{"compound": "NiSb2(010)/CrB4(101) junction", "method": "r²SCAN+rVV10", "work of separation W_sep [J/m²]": 1.66, "shortest nearest-neighbor distance across the interface [Å]": 2.12, "ΔΦ (NiSb2 relative to CrB4) [eV]": -0.62}
{"compound": "crystalline W3YN4 on top of a-ZrO2, with 4.5 O/nm² at the interface", "method": "r²SCAN with HSE06 band edges", "remark": "a learned potential made the glass; doubtful", "barrier height ΦBp [eV]": 3.701}
{"compound": "GaAs with an a-Si0.8Be0.2O1.8 overlayer", "method": "r²SCAN with hybrid band edges", "remark": "a learned potential made the glass; this method failed its lab check", "ΔEc (Si0.8Be0.2O1.8 minus GaAs) [eV]": 4.207, "ΔEv (barrier for holes from GaAs into Si0.8Be0.2O1.8) [eV]": 3.854}
{"compound": "MgO(110) with an Al(111) overlayer", "method": "r²SCAN+rVV10", "equilibrium interface separation deq [Å]": 2.25}
{"compound": "Pmc21 AlGaN2(100) on P4/mmm TiAl(101)", "method": "r²SCAN+rVV10", "remark": "this method missed its lab check", "electronic contribution to the film's out-of-plane dielectric constant": 4.76}
{"compound": "BeS(110)/BAs(110)", "method": "r²SCAN+rVV10", "remark": "this method missed its lab check", "conduction band offset Ec(BeS) − Ec(BAs) [eV]": -0.15}
{"compound": "Bi3W on top of a-Al2O3", "method": "DFT (r2SCAN)", "remark": "a learned potential made the glass; this method failed a lab check: effective work function on HfO₂", "metal gate effective work function [eV]": 4.249}
{"compound": "I4/mmm TiAl3(101) on F-43m InSb(110)", "method": "r²SCAN+rVV10 with HSE06 band edges", "remark": "this method failed a lab check: a barrier's change between two metals on one substrate", "barrier height ΦBn [eV]": -0.26, "barrier height ΦBp [eV]": 0.35}
{"compound": "VPt2/3C-SiC(110)", "method": "DFT (r2SCAN)", "interface energy [J/m²]": 1.10}
{"compound": "Zr2Ni/ZnO(10-10)", "method": "r²SCAN with HSE06 band edges", "remark": "this method failed its lab check", "barrier height ΦBn [eV]": -0.32, "barrier height ΦBp [eV]": 2.82}
{"compound": "SrCeN2(10-14)/cubic C(100)", "method": "r²SCAN+rVV10 with HSE06 band edges", "valence band offset Ev(SrCeN2) − Ev(C) [eV]": 0.93, "conduction band offset Ec(SrCeN2) − Ec(C) [eV]": -2.40}
{"compound": "TaNi3(100)/HgCdO2(11-1) junction", "method": "r²SCAN+rVV10", "shortest nearest-neighbor distance across the interface [Å]": 1.82, "interface dipole barrier [eV]": 0.72}